Simulation summary

r2SCAN on HSE06 geometries gives aluminum on the silicon site neighboring beryllium on the silicon site (AlSi–BeSi) in 4H-SiC (P6₃mc) (4H polytype, charge -1, spin 1, on the hexagonal site of Si and the hexagonal site of Si, about C1 symmetry, nucleus: Si with 4 C at 1.86 to 1.90 Å, 1.86 Å from the atom with the most spin) (remark: the ground state is unsure) an integrated spin magnetization in the atom's Voronoi volume of 0.004 electrons.